* ordered HfS1.75Se0.25 (space group Pm): HSEsol theoretical direct band gap 1.437 eV
* 1T-tin(IV) selenide: PBE+rVV10L theoretical direct band gap 0.874 eV [measured: smallest direct gap = 1.97 eV (CdI2 type, single crystal, 77 K, allowed direct transitions, optical absorption edge)]
* alpha-disodium disulfide, uniaxial [1-100] strain of -3%, laterally clamped: HSE06@PBE theoretical direct band gap 2.672 eV
* HfSnO4 (space group P-4m2): HSE06 hybrid DFT theoretical direct band gap 3.343 eV